DFT results

When Ta2MoSe4Te2 (space group P3m1) is calculated with optB88-vdW, the mean density of states in a window of roughly ±0.2 eV centred on EF is 0.744 states/eV per atom. We ran DFT-LDA on In₂Pu (space group Cmmm) (remark: not the ground state) and found that its calculated band-gap energy is 0.00 eV. We ran GW (G0W0 from r2SCAN) on ZrSe₂O₆ (space group P-3m1) and found that its calculated direct band gap is 6.188 eV. We ran DFT (PBEsol) on Li₃YLa₂O₆ (space group C2/m) and found that its calculated band-gap energy is 3.13 eV. When CuAu (space group Pm-3m) (biaxial ε∥ = +1.2%, (001) plane) is calculated with DFT (PBEsol), the mean density of states in a window of roughly ±0.2 eV centred on EF is 0.301 states/eV per atom, the average electron speed at the Fermi level is 10.80 10⁵ m/s and the mean in-plane stress σ∥ (positive = tensile) is -0.340 GPa. When ReCsF₆ (space group R-3m) is calculated with r2SCAN meta-GGA, the net magnetic moment μ is 0.25 μB per atom. When Li₄Au₄Ge (space group I4/mmm) is calculated with r2SCAN+SOC, the ΔHf is -0.37 eV per atom. We ran rVV10 on Sn6H16O4P2 (space group P-1) (-0.75% biaxial strain in the (100) plane) (remark: doubtful: it relaxed to a cell whose proportions differ from the given one's by over 8%) and found that its electron band mass is 0.50 m_0.